Computed values

Ni on Ti's site in tetragonal SrTiO3 (I4/mcm) (charge -1, spin 1/2, about C1 symmetry, nucleus: Ni with 6 O at 1.90 to 2.06 Å, part of the defect and with the most spin) was studied in PBEsol on HSE06 geometries (remark: transition-metal guests' couplings missed their lab check; much of the isotropic part may be the PAW potential's error; some of the distortion may be the host's own; the orbital term is left out, and may be large), where its Fermi contact term for ⁶¹Ni equals 40.5 MHz.